Calculated properties

aqueous [CeF₄(OH)(H₂O)]²⁻ ion, octahedral, doublet | B3LYP-D4/C-PCM with no outer waters | shortest Ce–F bond length 2.281 Å | longest Ce–F bond 2.316 Å | cerium–hydroxide bond length 2.332 Å | Ce–OH2 bond length 2.740 Å